First-principles data

formula & space group & theory & hole mass (harmonic mean over directions) [m_e] \\
\hline
Li2YSbSe4 & P2/m, monoclinic & rMGGAC & 0.327 \\